First-principles data

| compound | case | method | remark | log10 of the uptake rate on NiSi(010) over that on SiO2 (150 °C) | log10 of the uptake rate on NiSi(010) over that on SiO2 (250 °C) | log10 of the uptake rate on NiSi(010) over that on SiO2 (350 °C) |
|---|---|---|---|---|---|---|
| bare NiSi(010), in the setting Pnma, whose b is the shortest axis versus amorphous SiO2 with 4.1 OH per nm² | initial uptake of Mo(CO)6 with no inhibitor, P_prec = 10 Pa | transition-state theory on optB88-vdW//r2SCAN+rVV10 (no better than guessing on published processes) | r2SCAN+rVV10 missed its lab check on sticking probabilities; first steps on ideal surfaces, not a film's selectivity; one patch of a glass that a learned potential made; the slab has a lower form; this approach missed its lab check on selectivity | 4.0 | 3.2 | 2.0 |